Crystal & Method & d(O–Si) at the transition state for the bond being cleaved [Å] & Imaginary frequency of the transition state (magnitude, rigid slab) [cm⁻¹] & net adsorbate charge at the transition state from Bader analysis [e] & ZPE(TS) − ZPE(reactant state) [eV] \\
\hline
bond cleavage in SiH3OCH3* to yield CH3O* and SiH3* on the Si-terminated HfSi(210) slab (bulk cell with b < c < a) & rev-vdW-DF2 & 2.20 & 168 & -0.92 & -0.05 \\